Calculated properties

Task: estimate the HSE06 result for La on Al's site next to Si on Al's site in α-Al2O3 in R-3c (charge 0, spin 1/2, about C1 symmetry, nucleus: O with 1 Si at 1.69 Å and 3 Al at 1.89 to 2.10 Å, 1.69 Å from the atom with the most spin) (remark: this charge is never the stable one).
Answer: ¹⁷O Fermi contact term -50.9 MHz, ¹⁷O dipolar hyperfine coupling T (A∥ = a_iso + 2T) -5.29 MHz, integrated spin magnetization in the atom's Voronoi volume 0.032 electrons, s-orbital spin population in the atom's PAW sphere 0.005 electrons and Np↑ − Np↓ in the atom's PAW sphere 0.021 electrons

Q: What does rev-vdW-DF2 give for a single Ti adatom on Si(111), with one F on each top Si atom (remark: the same calculation in r2SCAN+rVV10 missed its lab check on metal adatoms; the adatom is metastable, as it's lower once it enters or rearranges the surface; an idealized termination)?
A: The E_ads (vs. isolated atom, negative = bound) is -2.877 eV.